DFT results

## KTaO3 (Pm-3m), +2.4% shear strain between [110] and [001]
r²SCAN results
min. optical phonon freq. at Γ (imag. as negative): -51.56 cm-1